Calculated properties

Sn2Ge2SSeTe2 [No. 6], superlattice with a 4 + 4 repeat by r2SCAN+rVV10 → hole mass (harmonic mean over directions) 0.183 m_e
HgZnSeTe [No. 25] by AM05 → theoretical band gap 0.00 eV
InSe, sheet by HSE06@PBE → ionization energy 6.44 eV
Ag2In5Sn [No. 99] by WC → density of states within about 0.4 eV of the Fermi level 0.399 states/eV per atom
Ba2F2BrCl [P4mm], 1 + 1 superlattice by DFT-PBEsol → static dielectric constant 9.3
HfTiSiGe [Pmmm], 1 + 1 superlattice by vdW-DF2 (remark: doubtful: it relaxed to a cell whose proportions differ from the given one's by over 8%) → volume 18.5 Å³ per atom
HgMgSe2 [No. 186] by RPBE → hole mass (harmonic mean over directions) 0.153 m_e
Ti2TaNbCu4 [No. 123] by DFT-r2SCAN → density 8.867 g/cm³, mean distance to the nearest neighbour 2.658 Å, lattice constant a 4.350 Å, lattice constant c 6.173 Å, mean distance from Cu to its 8 nearest neighbours 2.667 Å